First-principles data

RPBE run on hcp Co, Ru-vacancy complex (Vac_Co–Ru_Co), at the lowest point of the migration energy curve finished: local moment of the impurity atom = 0.7 Bohr magnetons, defect-induced change in total magnetic moment = -1.6 Bohr magnetons
DFT-PBEsol run on fcc Ni, substitutional In (In_Ni) finished: local moment of the impurity atom = 0.0 Bohr magnetons, defect-induced change in total magnetic moment = -2.5 Bohr magnetons